| crystal | symmetry | case | functional | remark | result | experiment |
|---|---|---|---|---|---|---|
| (1 0 1) Ir₂PdGa₃ surface | P4/mmm, no. 123 | 14.0 Å thick layer | OFR2 | doubtful: it includes the strain energy of another functional's geometry | E_surf 1.77 J m⁻² | - |
| (1 1 0) BaSr₂Zn surface | P4mm, no. 99 | 11.4 Å thick layer | r2SCAN | doubtful | density of states within about 0.2 eV of the Fermi energy 1.233 states/eV per atom | - |
| BaSiTe3 | P-1 | (100) surface, 11.3 Å film | SCAN+rVV10 | - | E_vac − E_VBM 4.94 eV | - |
| CsAc₂F₇ | Cmmm, no. 65 | - | r2SCAN | - | formation energy -4.14 eV atom⁻¹ | - |
| InGa₂Al₂As₅ | Cm, no. 8 | - | PET-MAD-S 1.6 (machine-learned potential) | - | polycrystalline shear modulus in the Voigt-Reuss-Hill approximation 37.40 GPa; VRH Young's modulus 96.29 GPa; maximum phonon frequency at Γ (simulation cell) 234.3 1/cm; Poisson's ratio νH in the Hill approximation 0.287; longitudinal sound speed in the polycrystalline material 4.640 km/s; shear sound speed (polycrystalline) 2.534 km/s | - |
| InGa₂AlS₆ | C2/c, no. 15 | In_Al×, 40 atoms/cell | r2SCAN | - | calculated largest gap near EF 1.790 eV; calculated energy gap between occupied and unoccupied states 1.790 eV | - |
| LaSnO | - | (100) thin film, thickness ≈ 10 Å, indices referred to the ordered cell, Gd substituted for the outermost La | HSE06 | - | calculated bandgap energy 0.00 eV | - |
| HfTiW2O8 | Cm | - | r2SCAN | - | cell volume per atom 12.9 A^3/atom | - |
| (112̄0) InGa₃N₂As₂ surface | P3m1, no. 156 | 9.1 Å thick layer | TM | doubtful: it includes the strain energy of another functional's geometry | E_surf -0.04 J m⁻² | - |
| TaNb₃Se₃S₃ | Pm, no. 6 | - | LDA | - | density of states within about 0.4 eV of the Fermi energy 0.481 states/eV per atom | - |
| Ta₂Nb₄C₃ | Cm, no. 8 | - | r²SCAN+SOC | - | density of states within about 0.4 eV of the Fermi energy 0.343 states/eV per atom | - |
| fcc Ir | Fm-3m | (311) surface, 10.4 Å film | r2SCAN | - | vacuum work function 5.33 eV | Ir (fcc (A1), Fm-3m): work function = 5.4 eV |
| Cu₆Zn₅Ge | P2/m, no. 10 | Nᵢ×, 24 atoms/cell | r2SCAN | - | density of states within about 0.4 eV of the Fermi energy 0.236 states/eV per atom | - |
| SrZn2 | P63/mmc | (11-20) surface, 8.7 Å film | HSE06 | - | calculated bandgap energy 0.00 eV | - |
| Ge₂AlTaO₆ | - | nanosheet | HSE06 | - | CBM depth below vacuum 2.63 eV | - |
| SrBi₂O₆ | P3̄1m, no. 162 | Ru_Bi, doped with 25% ruthenium | DD-RSH-CAM | - | calculated largest gap near EF 3.535 eV; calculated energy gap between occupied and unoccupied states 3.535 eV; M_tot per cell 3 μB; largest on-site spin moment 2.026 μB | undoped SrBi2O6 (P-31m): optical gap = 1.93 eV (diffuse reflectance) |
| CsRbMnI₆ | F4̄3m, no. 216 | - | PBEsol | - | formation energy -1.06 eV atom⁻¹ | - |
| Ni₂Sn₃ | - | (0001) thin film, slab thickness of about 11 Å | HSE06 | - | density of states within about 0.2 eV of the Fermi energy 0.457 states/eV per atom | - |
| NaRuF₆ | C2, no. 5 | - | HSE06 | - | largest on-site spin moment 2.282 μB | - |
| TiIr₇ | Fm3̄m, no. 225 | Au_Ir (next to 10 Ir and 2 Ti), 1 out of 28 | PET-OMat-S (machine-learned potential) | - | substitution energy E_sub 1.14 eV | - |
| Sc₂IrAg | Fm3̄m, no. 225 | - | PET-OMat-S (machine-learned potential) | - | cell volume per atom 18.3 A^3/atom | - |
| Y₆MoO₁₂ | R3̄, no. 148 | La_Y, doped with 8.33% lanthanum | HSE06 | - | cell parameter a 9.770 Å; cell length c 9.363 Å; average nearest-neighbor distance at the 7-coordinate dopant site 2.442 Å; per-atom volume change ΔV/V0 1.588 % | - |
| In3Al2NP4 | Cm | (010) surface, 5.9 Å film | r²SCAN+rVV10 | - | CBM depth below vacuum 4.45 eV | - |
| (1 0 0) In₂AlN₂As surface | Imm2, no. 44 | 7.3 Å thick layer | r²SCAN+SOC | - | CBM depth below vacuum 4.32 eV | - |
| LuScTa2O8 | P2 | - | MACE-MPA-0+D3(BJ) (machine-learned potential) | - | compression modulus 154 GPa | - |
| Mo₃VSeTe₇ | P3m1, no. 156 | I_Te (site 6 of 7), 1 out of 21 | r²SCAN+rVV10 | doubtful: the moment doesn't fit the electron count, so bands are partly filled on this k-mesh | M_tot per cell 3.75 μB; largest on-site spin moment 1.488 μB | - |
| Mg₂CdZn₃S₆ | Cm, no. 8 | V_S× (next to 1 Cd, 1 Mg and 2 Zn), pure-element reservoirs, 48-atom supercell | r2SCAN | - | E_f 3.62 eV | - |
| InAl5N4P2 | Cm | neutral Al vacancy (site 5 of 5), 36-atom cell | TASK | - | density of states within about 0.4 eV of the Fermi energy 0.110 states/eV per atom | - |
| (1 1 0) Ti₄TaAl₅ surface | P2/m, no. 10 | 5.2 Å thick layer | r²SCAN+SOC | - | vacuum work function 3.75 eV | - |
| CrAl₃ | P6₃/mmc, no. 194 | - | r2SCAN | - | net magnetization 0.75 μB/atom | - |
| GaVO₄ | Cmcm, no. 63 | - | r2SCAN | - | cell parameter a 5.576 Å; unit cell dimension b 8.193 Å; cell length c 6.017 Å | - |
| HgMg₂TeSSe | Pm, no. 6 | - | r2SCAN | doubtful: it includes the strain energy of another functional's geometry | ΔH_mix relative to HgMg₂S₂Se (P3m1) and HgMg₂Te₂Se (P3m1) 14.20 meV/atom | - |